DFT results

Q: What does r²SCAN+rVV10 give for ordered Hg0.25Cd0.75Se in No. 31?
A: The field gradient Vzz (Hg) is -0.32 ×10²¹ V/m², the field gradient's asymmetry (Hg) is 0.42, the quadrupole coupling size (Hg) is 3.02 MHz and the highest NQR line (Hg) is 1.55 MHz.

Task: estimate the r²SCAN + SOC result for Co5IrPt6 in No. 71.
Answer: orbital moments (spins along b, Ir) 0.138 μB and orbital moments (spins along c, Ir) 0.096 μB

Task: estimate the r²SCAN+rVV10 result for hexagonal close-packed terbium (remark: 4f moments left out).
Answer: spin moment of Tb 0.21 μB
In the lab, it shows an ordered moment of 9.5 μB (hcp, for Tb, neutron diffraction).

Task: estimate the r2SCAN meta-GGA result for AsIrSc in No. 189.
Answer: quadrupole coupling size (Ir) 128 MHz and highest NQR line (Ir) 66.0 MHz